{"compound": "H-terminated GaN(000-1)", "system": "neutral Ca atom on Ga's site, 75% H coverage of the top-layer atoms, lateral cell area 1.05 nm²", "method": "r2SCAN+rVV10", "remark": "this method missed its lab check; includes a rearrangement of the surface; may include the trapping of the dopant's carrier; the polar slab has an unscreened field", "segregation energy from the sixth atomic layer to the fourth atomic layer (negative if favourable) [eV]": -0.31}
{"compound": "clean GaN(0001) with a 2×2 Ga-adatom reconstruction", "system": "neutral Sb atom on N's site, surface supercell of 1.05 nm²", "method": "HSE06-D3(BJ)//r2SCAN+rVV10", "remark": "r2SCAN+rVV10 missed its lab check; includes a rearrangement of the surface", "segregation energy from the sixth atomic layer to the fourth atomic layer (negative if favourable) [eV]": -0.84}